[r2SCAN+rVV10] ordered SnPtS1.5Se2.5 [P3m1]: lattice constant a = 3.712 Å, lattice constant c = 22.68 Å
[DFT-PBEsol] mercury sulfide (HgS) [Cmc21]: lattice constant a = 4.160 Å, lattice constant b = 7.198 Å, lattice constant c = 6.778 Å, density = 7.614 g/cm³, mean distance to the nearest neighbour = 2.541 Å, mean distance from S to its 4 nearest neighbours = 2.545 Å [experiment: HgS (phase not stated): density 7.73 g/cm³]
[DFT-r2SCAN] K2PbSeTe [P21/m]: lattice constant a = 9.396 Å, lattice constant b = 4.578 Å, lattice constant c = 9.853 Å
[DFT-r2SCAN] yttrium copper sulfide (YCuS2) [P21/c]: lattice constant a = 6.380 Å, lattice constant b = 6.989 Å, lattice constant c = 6.724 Å
[DFT-r2SCAN] Ru2Cu7Al3 [P3m1], Zn substituting for Cu (next to 4 Al and 10 Cu), 3.57% Zn: lattice constant a = 4.107 Å, lattice constant c = 10.28 Å, mean distance from the doped site to its 14 nearest neighbours = 2.713 Å, change in volume per atom = 0.399 %
[DFT-r2SCAN] La-Ir-Co-Au compound La6Ir2CoAu [R3]: lattice constant a = 7.231 Å, lattice constant c = 20.05 Å
[DFT-r2SCAN] AuOP2Y2 [C2/m], Cl on the O site (ClO), substitution level 1/6: lattice constant a = 15.04 Å, lattice constant b = 4.162 Å, lattice constant c = 9.582 Å, mean distance from the doped site to its 4 nearest neighbours = 2.642 Å, change in volume per atom = 1.922 %
[r2SCAN+D3(BJ)] As3S6Sc [P21/m]: lattice constant a = 10.90 Å, lattice constant b = 3.527 Å, lattice constant c = 11.36 Å
[DFT-r2SCAN] Cd5SeTe4 [I-4m2]: lattice constant a = 4.584 Å, lattice constant c = 32.26 Å
[DFT-r2SCAN] ordered Mg0.125Zn0.875Se0.25Te0.75 [Cm], Cu on the Zn site (CuZn) (site 6 of 7), substitution level 1/14: lattice constant a = 14.12 Å, lattice constant b = 4.255 Å, lattice constant c = 14.79 Å, mean distance from the doped site to its 4 nearest neighbours = 2.518 Å, change in volume per atom = -0.854 %
[DFT-HSE06] magnesium lead selenide (Mg4PbSe5) [Imm2]: lattice constant a = 4.262 Å, lattice constant b = 22.17 Å, lattice constant c = 6.058 Å
[DFT-r2SCAN] Zr-Cu-Ga compound ZrCuGa [Imm2]: lattice constant a = 4.168 Å, lattice constant b = 6.497 Å, lattice constant c = 7.249 Å